Simulation summary

formula, space group, functional, result
LiMg2HgIn2, Pmma, DFT-r2SCAN, solar absorptance αs (flat surface) 16 %; plasmonic quality factor −ε1/ε2 at 250 nm 2.82; reflectivity at 250 nm 78 %; daylight transmittance at a film thickness of 10 nm 20 %; reflectance contrast between polarisations at 250 nm 5 points
TiRhGa, F-43m, DFT-r2SCAN, solar absorptance αs (flat surface) 47 %; plasmonic quality factor −ε1/ε2 at 633 nm 0.00; reflectivity at 633 nm 56 %; daylight transmittance at a film thickness of 10 nm 22 %; reflectance contrast between polarisations at 633 nm 0 points; ⟨ε2^inter⟩ (λ = 800–2500 nm) 24.9